Simulation summary

clean monoclinic HfO2(-111) substrate after Mo(CO)6 adsorption, coverage 0.76 per nm², intact / RPBE-D3//r2SCAN+rVV10 (remark: not checked against measurements) / adsorption energy (negative if bound): -0.64 eV
SiH2(NEt2)2 adsorbed on dried amorphous SiO2, with strained, exposed Si and 1.4 free OH per nm², coverage 0.69 per nm², intact / ωB97M-V//r2SCAN+rVV10 (remark: the same calculation in r2SCAN+rVV10 missed its lab check; one small patch, and a learned potential made the glass; the surface is metastable, as it has a lower form; at best metastable, as a reacted form is lower in r2SCAN+rVV10) / adsorption energy (negative if bound): -1.92 eV
trimethylaluminum (TMA) on H-terminated Si(111) (one H per top-layer Si atom), adsorbed as the whole molecule, 0.87 per square nanometre / RPA+rSE@PBEsol//r2SCAN+rVV10 (remark: not checked against measurements; counts from the monomer, though the vapour can be largely dimers) / adsorption energy (negative if bound): -0.41 eV
SiMe4 adsorbed on amorphous Al2O3 with 7.2 OH per nm², adsorbed as the whole molecule, 0.90 per square nanometre / RPBE-D3//r2SCAN+rVV10 (remark: not checked against measurements; one small patch, and a learned potential made the glass; the surface is metastable, as it has a lower form) / adsorption energy (negative if bound): -0.57 eV
Al(CH$_3$)$_3$ on F-precovered Mo(110) (7.1 F/nm²), slab cell with a surface area of 1.12 nm² / r2SCAN+rVV10//rev-vdW-DF2 (remark: the same calculation in rev-vdW-DF2 missed its lab check on clean surfaces; the layer rearranges into a higher form than its reference, and a lower one may exist) / adsorption energy (negative if bound): -2.02 eV
CH$_3$CH$_2$CH$_3$ on Ru(10-15) / RPBE//rev-vdW-DF2 (remark: the same calculation in rev-vdW-DF2 missed its lab check) / adsorption energy (negative if bound): 0.15 eV / formation energy (against CH4(g) and H2(g)): 1.75 eV
CF$_2$ adsorbate on a clean TiO$_2$(101) substrate (anatase phase), adsorbed as the whole molecule, 0.86 per square nanometre / HSE06-D3//r2SCAN+rVV10 (remark: not checked against measurements; at best metastable, as a reacted form is lower in r2SCAN+rVV10) / adsorption energy (negative if bound): -1.65 eV
benzotriazole adsorbed on hydroxylated monoclinic ZrO2(-111), with 4.5 bridging OH per nm², coverage 0.75 per nm², intact / rev-vdW-DF2//r2SCAN+rVV10 (remark: not checked against measurements; at best metastable, as a reacted form is lower in r2SCAN+rVV10; a bond of the surface opens) / adsorption energy (negative if bound): -1.34 eV
I* on Rh(111) with 6.0 pre-adsorbed I* per nm², slab cell with a surface area of 1.01 nm² / RPBE//rev-vdW-DF2 (remark: the same calculation in rev-vdW-DF2 missed its lab check on clean surfaces) / adsorption energy (negative if bound): -1.39 eV / change in adsorption energy from the clean surface (positive if weaker): 1.25 eV